First-principles data

ZrNbSn [I4/mmm] by rMS-RPBEl -> density of states within about 0.2 eV of the Fermi level 0.557 states/eV per atom
Zr5TaZn4 [P4/mmm], (110) surface, 7.1 Å film by r²SCAN+D3(BJ) -> density of states within about 0.2 eV of the Fermi level 1.072 states/eV per atom
rock salt uranium arsenide by r2SCAN meta-GGA -> density of states within about 0.2 eV of the Fermi level 1.932 states/eV per atom, mean Fermi velocity 1.504 10⁵ m/s, spin polarisation near the Fermi level 77.84 %, largest spin moment on one atom 2.330 μB; vs experimental value: ordered moment = 1.93 μB (rock-salt, for U, neutron scattering)
YbZnSn, thin film exposing the (11-20) face, thickness of about 9 Å, with substitution of the outermost Sn by In by HSE06 hybrid DFT (remark: doubtful) -> density of states within about 0.2 eV of the Fermi level 0.467 states/eV per atom
monoclinic La2AgSi2 [C2/m, No. 12], (010)-oriented surface, 4.4 Å slab by GGA-PBEsol -> density of states within about 0.2 eV of the Fermi level 0.748 states/eV per atom
hexagonal ordered TaW0.5Mo0.5P2 [P-6m2, No. 187] by HISS -> density of states within about 0.2 eV of the Fermi level 0.373 states/eV per atom
hexagonal TiIrGe [P-6m2, No. 187], (11-20)-oriented surface, 6.4 Å slab by optB88-vdW -> density of states within about 0.2 eV of the Fermi level 0.837 states/eV per atom
monoclinic Ti3TaNb [C2/m, No. 12], (110)-oriented surface, 12.8 Å slab by GGA-PBEsol -> density of states within about 0.2 eV of the Fermi level 1.612 states/eV per atom